Relaxed structures from a DFT study of a free-standing 1.4 nm thick (111) film of Ni (Fm-3m); 7 atomic layers

They can include metastable forms, forms that only their symmetry keeps from distorting, and reference structures, such as a clean host or a free molecule. Many lattices were held, and may come from another functional.

A film (7 Ni atoms, net moment 4.5 μB), relaxed in PBEsol:
7
Lattice="2.4478 0 0 1.2239 2.1198 0 0 0 27" pbc="T T F"
Ni 0 0 7.522
Ni 2.448 1.413 9.496
Ni 1.224 0.707 11.495
Ni 0 0 13.5
Ni 2.448 1.413 15.505
Ni 1.224 0.707 17.504
Ni 0 0 19.478
